gamma-dicalcium germanate was studied in PBE0, where its theoretical energy gap equals 6.21 eV. Within r2SCAN, Li2MnSiS4 (space group No. 82) is found to have a theoretical energy gap of 2.79 eV. AgZnGaS3 (space group No. 8) was studied in HSE06, where its theoretical energy gap equals 1.98 eV. Within HSE06, CaGaO(BO3) (space group No. 37) is found to have a theoretical energy gap of 5.83 eV.